Calculated properties

PbSi3C2Ge2 in P3m1 (at 12 GPa) was studied in PET-OMAD-S (machine-learned potential), where its volume equals 14.6 Å³/atom.

As measured, SnO2 (phase not stated) has a band gap of 3.5 eV (approximate value, undoped n-type). Within GGA-PBEsol, tin(IV) oxide in P4_2/nmc is found to have a calculated band gap of 0.68 eV.

Within DFT-LDA, the Cd-Pb-Bi compound CdPbBi2 in P-4m2 is found to have a density of 10.84 g/cm³, a mean distance to the nearest neighbour of 3.165 Å, a lattice constant a of 4.831 Å, a lattice constant c of 4.840 Å and a mean distance from the Pb site to its 8 nearest neighbours of 3.290 Å.

Within PET-OMat-S+D3(BJ) (machine-learned potential), Sc2InN3 in P-3m1 is found to have an energy relative to the C2/m order with 44% unlike pairs of -3.566 meV/atom.